Simulation summary

r2SCAN+rVV10 gives MgCd4Se5 (No. 160) a B/G of 3.57, a P-wave velocity VP of 3.76 km/s, a shear-wave speed cs of 1.70 km/s, a mean sound speed of 1.91 km/s, a Debye temperature TD of 188 K and a lower limit of lattice thermal conductivity of 0.43 W m⁻¹ K⁻¹.

r²SCAN predicts that LaAs5 (No. 11) has a bulk modulus B0 of 52 GPa.